The Al-S pair (AlSi–SO) in alpha-quartz silica (charge -1, atom: S with 1 Si at 2.03 Å and 1 Al at 2.21 Å, part of the defect) was studied in PBEsol ΔSCF on r2SCAN geometries (remark: such values missed their lab check, which had only other elements), where its S 2p core-level shift with respect to S_O in the 0 charge state equals -1.73 eV.
Ti on W's site in 2H-WS2 (space group P63/mmc) (2H polytype, at the measured lattice, charge -2, atom: S with 1 Ti at 2.40 Å and 2 W at 2.40 Å, 2.4 Å from the defect) was studied in PBEsol ΔSCF on r2SCAN geometries (remark: such values missed their lab check, which had only other elements), where its S 2p binding energy shift with respect to the pristine bulk equals -1.42 eV.
The C-C pair (CS–CS) in 2H-molybdenum disulfide (2H polytype, at the measured lattice, charge -2, atom: S with 3 Mo at 2.39 to 2.42 Å, 3.2 Å from the defect) was studied in PBEsol ΔSCF on r2SCAN geometries (remark: such values missed their lab check, which had only other elements), where its S 2p binding energy shift with respect to the pristine bulk equals -0.90 eV.
Within r2SCAN ΔSCF, the S-Li pair (S_O–Liᵢ) in wurtzite zinc oxide (charge +1, atom: S with 4 Zn at 2.25 to 2.27 Å and 1 Li at 2.57 Å, part of the defect) (remark: such values missed their lab check, which had only other elements) is found to have a S 2p core-level shift with respect to S_O in the 0 charge state of 0.55 eV, an initial-state S 2p binding-energy shift with respect to the S_O defect with charge 0 of 0.55 eV and a S 2p XPS shift due to final-state effects (referenced to sulfur substituting for oxygen in the 0 charge state) of 0.00 eV.